Calculated properties

| crystal | system | method | remark | result |
|---|---|---|---|---|
| a-HfO2-coated a-InGa3Zn2O8 | Ga atom (bonded to 2 O at 1.83 to 1.85 Å and 2 N at 1.87 to 1.99 Å; bonded to the added N; 1.0 Å into the amorphous InGa3Zn2O8 from the interface) at an O vacancy with 2 N in place of 2 O beside it (charge 0; 0.2 Å into the amorphous InGa3Zn2O8 from the interface) in a stack | PBEsol ΔSCF on HSE06 geometries | atoms' shifts narrowly missed their lab check; one small model of the interface; includes a wider rearrangement of the stack; atoms move off their sites | Ga 2p binding energy shift relative to the average inside the defect-free amorphous InGa3Zn2O8 -0.98 eV; initial-state contribution to the Ga 2p core-level shift relative to the mean line position inside defect-free amorphous InGa3Zn2O8 -0.54 eV; Ga 2p CLS, screening part (ref. mean line inside defect-free a-InGa3Zn2O8) -0.44 eV |
| amorphous InGaZnO_x (In/Ga/Zn molar ratio 3/2/1) | In atom (bonded to 5 O; 3.56 Å from the defect) at an O vacancy (charge +2; the missing O was bonded to 4 In; nearest metals In at 2.3 Å, In at 2.4 Å, In at 2.6 Å, In at 2.7 Å and Ga at 3.3 Å) | r²SCAN | not checked against measurements; a learned potential made the glass; the structure isn't a minimum in HSE06; without the cell's charged background, about 0.2 eV higher per unit of positive charge; with the core hole its sign may differ | initial-state In 1s core-level binding energy shift relative to the In average in the defect-free film -0.36 eV; initial-state In 1s core-level shift (CLS) from the same atom's binding energy in the pristine structure 0.04 eV |
| an Al vacancy near the interface of pseudomorphic Al0.25Ga0.75N on GaN(0001) | 4.2 Å into the Al0.25Ga0.75N from interface 1, the Ga face, (0001), of GaN against Al0.25Ga0.75N, at a site bonded to 4 N | HISS | one site in one model; the defect moves or rebonds away from this site; the same calculation in HSE06 missed its lab check | defect effective U parameter centered on charge state +3 1.00 eV |
| O_i near the a-Al2O3/a-SiO2 interface | d = 5.5 Å from interface 2 into a-Al2O3, bonding: 1 O (q = +2), 2 Al (q = -2) | HISS | one site in one model; the glass itself may hold the carrier; includes a wider rearrangement of the stack; not converged with the cell's size; an unsure charge correction; the same calculation in HSE06 missed its lab check | (+2/+1) charge transition level above the VBM of amorphous Al2O3 0.78 eV |